Computed values

DFT (r2SCAN) run on tetragonal Ti2Ag (I4/mmm), substitutional calcium impurity at the titanium site, 1 in 18 finished: lattice constant a = 2.964 Å, lattice constant c = 11.98 Å, average distance from the dopant site to its 12 nearest neighbors = 2.984 Å, relative change in mean atomic volume = 2.710 %
SevenNet-l3i5 (machine-learned potential) run on monoclinic Nb2TiC3 (C2/m), (010) surface plane, 9.3 Å film finished: surface energy σ = 2.6 J/m^2
hybrid DFT (HSE06) run on TaAu2Cu, (110) thin film, about 8 Å thick finished: density of electronic states g(E) within roughly 0.2 eV on either side of the Fermi level = 0.565 states/eV per atom
DFT (r2SCAN) run on orthorhombic Y3MoC3 (Cmcm), neutral molybdenum antisite on the yttrium site (site 1 of 2), 28-atom cell finished: density of electronic states g(E) within roughly 0.4 eV on either side of the Fermi level = 0.353 states/eV per atom
DFT (r2SCAN) run on Ti2Ru3RhAl2 (Pmm2), W substituting for Ru (next to 2 Al, 2 Rh, 4 Ru and 6 Ti), 1 in 12 finished: lattice constant a = 3.047 Å, cell parameter along the b axis = 4.262 Å, lattice constant c = 8.593 Å, average distance from the dopant site to its 14 nearest neighbors = 2.825 Å, relative change in mean atomic volume = 0.734 %
hybrid DFT (HSE06) run on Si2Se, 2D form finished: ionization potential (IP) = 5.2 eV
DFT (r2SCAN) run on tetragonal EuFe2P2 (I4/mmm), (101) surface plane, 7.1 Å film finished: magnetic moment per atom = 2.4 μB per atom
hybrid DFT (HSE06) run on tetragonal ZrNi4P2 (P42/mnm), (001) surface plane, 7.1 Å film (remark: doubtful: it includes the strain energy of another functional's geometry) finished: surface energy σ = 2.1 J/m^2